Computed values

| Formula | Symmetry | System | Functional | Remark | E$_{vac}$ − E$_{CBM}$ [eV] |
|---|---|---|---|---|---|
| Sr$_6$YSc(BO$_3$)$_6$ | R$\bar{3}$ | (10$\bar{1}$1) surface, top layer a half-occupied layer of ScO$_2$, then O, from the bulk band edges | r2SCAN | - | 1.65 |
| ZnB3O7H3(0 1 0) slab | P2_1/c, no. 14 | B-terminated, with OH beneath, from the bulk band edges | r2SCAN | - | 1.71 |
| C$_{14}$H$_{10}$Li$_2$O$_6$ | P2$_1$/c | (10$\bar{2}$) surface, top layer H, then H and 2 C, from the bulk band edges | HSE06 | - | 3.76 |
| Ba3MnSn2O9 | P-3m1 | (0001) surface, ending in Sn over BaO3, from the bulk band edges | HSE06 | - | 4.34 |
| CuGa$_2$AsTe$_2$ | I$\bar{4}$m2 | (116) surface, top layer CuGa$_2$AsTe$_2$, then CuGa$_2$AsTe$_2$, from the bulk band edges | r2SCAN+rVV10 | - | 4.29 |
| MnC6O6N2H6S2F6 | P-1 | (021) surface, ending in ON over F, from the bulk band edges | r2SCAN+U+rVV10 | - | 2.38 |
| Ag$_5$(PO$_4$)Se | P4/nmm | (100) surface, top layer 2 Ag, then O, from the bulk band edges | r2SCAN | - | 4.51 |
| GeB$_3$ | Imma | (011) surface, top layer 2 B, then GeB$_3$, from the bulk band edges | r2SCAN | - | 4.30 |
| Te4O9 | R-3 | (0001) surface, ending in 3 O over 3 Te, 3 O and 3 O, from the bulk band edges | r2SCAN+rVV10 | - | 4.09 |
| CaCrP2O7 | P-1 | (101) surface, ending in half a plane of O over Cr, from the bulk band edges | r2SCAN+U | - | 3.02 |
| Ba$_3$Tb$_2$O$_5$Cl$_2$ | I4/mmm | (001) surface, top layer Cl, then Ba, from the bulk band edges | HSE06 | 4f levels left out | 1.46 |
| Ba4PtTi2O10 | Cmce | (100) surface, ending in half a plane of O over 2 O and Ba4PtTi2O4, from the bulk band edges | r2SCAN | - | 2.70 |
| ordered Mg$_{0.2}$Cd$_{0.8}$Te | I$\bar{4}$m2 | (100) surface, top layer MgCd$_4$Te$_5$, then MgCd$_4$Te$_5$, from the bulk band edges | r2SCAN+rVV10 | - | 4.16 |
| ordered ZnTe$_{0.5}$Se$_{0.5}$ | P$\bar{4}$m2 | (001) surface, top layer a half-occupied layer of Zn, then Se, from the bulk band edges | HSE06 | - | 3.66 |
| AgSiTeO$_6$ | C2/c | (110) surface, top layer Si, then 2 O (out of TeO$_2$), O, O, Te (out of TeO$_2$) and Ag$_2$O$_4$, from the bulk band edges | HSE06 | - | 5.10 |
| ordered Hf$_{0.875}$Zr$_{0.125}$O$_2$ | P$\bar{1}$ | (100) surface, top layer 2 O, then 2 O and Hf$_2$O$_2$, from the bulk band edges | r2SCAN | - | 1.85 |